First-principles data

HSE06 (relaxed in HSE06) + transition-state theory with r2SCAN prefactors gives an O vacancy occupied by two H atoms in amorphous InGaZnO4 with a cooling rate of 270 K ps⁻¹ (averaged over sites) (remark: a learned potential made the glass; not checked against measurements; a larger cell would probably lower r2SCAN's barrier at some sites) a log10 of the lowest-barrier hop's rate per second (charge 0, from two H on metals to H2, at 100 °C) of -8.4, a log10 of the lowest-barrier hop's rate per second (charge 0, from two H on metals to H2, at 250 °C) of -2.1 and a log10 of the lowest-barrier hop's rate per second (charge 0, from two H on metals to H2, at 400 °C) of 1.4.
r2SCAN + transition-state theory predicts that O vacancy in amorphous Ga–Zn–O with a cation ratio Ga:Zn of 1:2 (averaged over sites) (remark: a learned potential made the glass; not checked against measurements) has a log10 of the lowest-barrier hop's rate per second (charge +2, the vacancy moves, at 100 °C) of 3.4, a log10 of the lowest-barrier hop's rate per second (charge +2, the vacancy moves, at 250 °C) of 6.2 and a log10 of the lowest-barrier hop's rate per second (charge +2, the vacancy moves, at 400 °C) of 7.8.
HSE06 (relaxed in HSE06) + transition-state theory with r2SCAN prefactors predicts that an interstitial H2 molecule in amorphous Ga-Zn oxide (Ga:Zn = 2:1) (mean over sites beside voids) (remark: a learned potential made the glass; not checked against measurements) has a log10 of the lowest-barrier hop's rate per second (charge 0, H2 moves to another place, at 100 °C) of 0.8, a log10 of the lowest-barrier hop's rate per second (charge 0, H2 moves to another place, at 250 °C) of 4.0 and a log10 of the lowest-barrier hop's rate per second (charge 0, H2 moves to another place, at 400 °C) of 5.8.
DD-PBE0 + transition-state theory with r2SCAN prefactors predicts that amorphous indium zinc oxide (In:Zn = 1:2 in atomic ratio) with interstitial hydrogen (averaged over sites) (remark: a learned potential made the glass; not checked against measurements) has a log10 of the lowest-barrier hop's rate per second (charge +1, the proton moves to another O, at 100 °C) of 3.5, a log10 of the lowest-barrier hop's rate per second (charge +1, the proton moves to another O, at 250 °C) of 6.3 and a log10 of the lowest-barrier hop's rate per second (charge +1, the proton moves to another O, at 400 °C) of 7.9.